First-principles data

At the DFT (PBEsol) level, MgCu₅ in P6̄2m shows a density of states within about 0.2 eV of the Fermi energy of 0.300 states/eV per atom, a G_Hill of 45.86 GPa, a Hill-averaged Young's modulus of 121.7 GPa, a C11 of 165.3 GPa, a C12 of 83.40 GPa and a C13 of 81.92 GPa.
At the mBEEF level, Ti₅WAu₂ in P4̄m2 shows a density of states within about 0.2 eV of the Fermi energy of 0.721 states/eV per atom.
According to r2SCAN meta-GGA, CaCrF₆ in R3̄m (remark: doubtful: the run may have ended in a false, metastable or unconverged electronic or spin state) has a density of states within about 0.2 eV of the Fermi energy of 0.562 states/eV per atom.
At the r2SCAN meta-GGA level, Au₂PSe₄ in I4̄2m (same cell size and shape as Cu₂PSe₄) shows a density of states within about 0.2 eV of the Fermi energy of 0.659 states/eV per atom.
According to r2SCAN meta-GGA, Ag₄Zn in Immm has a density of states within about 0.2 eV of the Fermi energy of 0.279 states/eV per atom.
According to r2SCAN meta-GGA, HfTiPd₂W₂ in Imm2 (uniaxial [010] strain of +0.75%) has a density of states within about 0.2 eV of the Fermi energy of 0.983 states/eV per atom, a strain energy per atom of 0.928 meV/atom and a uniaxial stress (tension positive) of 1.965 GPa.
At the r2SCAN meta-GGA level, Si₂Ge₃C in Imm2 shows a density of states within about 0.2 eV of the Fermi energy of 0.025 states/eV per atom.
According to r2SCAN meta-GGA, Au₅Al in Cmmm has a density of states within about 0.2 eV of the Fermi energy of 0.288 states/eV per atom.
According to HSE06 hybrid DFT, TaMo₄ in R3̄m has a density of states within about 0.2 eV of the Fermi energy of 0.377 states/eV per atom.
According to SCAN+rVV10, Ru₂GeSn in P4/mmm has a density of states within about 0.2 eV of the Fermi energy of 0.206 states/eV per atom and a mean Fermi speed of 6.553 10⁵ m/s.
According to AM05, BaMgPd₂Zn in I4̄m2 has a density of states within about 0.2 eV of the Fermi energy of 0.369 states/eV per atom.
At the optB88-vdW level, Au2ZnSnTe4 in I-42m (on the lattice of Ag2ZnSnTe4) shows a density of states within about 0.2 eV of the Fermi energy of 0.206 states/eV per atom.